Simulation summary

Within r²SCAN on HSE06 geometries, S on O's site next to Ti on Hf's site in monoclinic HfO2 [P21/c] (charge +1, spin 1/2, on the O site with 3 Hf at a mean 2.08 Å, about C1 symmetry, nucleus: Ti with 6 O at 1.87 to 2.45 Å and 1 S at 2.32 Å, part of the defect, 2.32 Å from the atom with the most spin) (remark: this charge is never the stable one) is found to have a Voronoi spin population of the atom of 0.011 electrons.